DFT results

Mg4RhCu3 (P4/mmm, tetragonal), neutral Mg_{Cu} center (site 3 of 3), 32-site supercell | r2SCAN meta-GGA | N(E) within ~0.4 eV of E_F 0.380 states/eV per atom
MgPtIn4 (I4/mcm, tetragonal), Al_{Pt} center, substitution level 1/4 | MACE-MPA-0 (machine-learned potential) | substitutional energy 2.1 eV
Cd4SnS4Se (R3m, rhombohedral) | PET-OMat-S (machine-learned potential) (remark: without LO-TO splitting) | highest Γ-point phonon frequency 239 cm^-1
ScInS2 (P63/mmc), Sb substituting for S, 1 in 16 | DFT (PBEsol) | calculated widest band gap in the vicinity of the Fermi level 0.394 eV | calculated energy gap between occupied and unoccupied states 0.000 eV
Nb6Mo (C2/m, monoclinic) | PET-OMAD-S (machine-learned potential) (remark: without LO-TO splitting) | highest Γ-point phonon frequency 212 cm^-1
Ca2Ag3In2 (C2/m, monoclinic), (0 0 1) face, thickness t = 13.1 Å | DFT (PBEsol) | surface formation energy 1.0 J m⁻²
TlCdF2Cl (P4mm, tetragonal) | r2SCAN+rVV10 | a 4.413 angstrom | c 5.310 angstrom
rhombohedral perovskite BiAlO3 | GW (G₀W₀@HSE06) | calculated widest band gap in the vicinity of the Fermi level 4.328 eV | calculated energy gap between occupied and unoccupied states 4.328 eV